DFT results

## YWN₃ in Pnma, No. 62
r²SCAN results
magnetic moment per atom: 0.00 μ_B/atom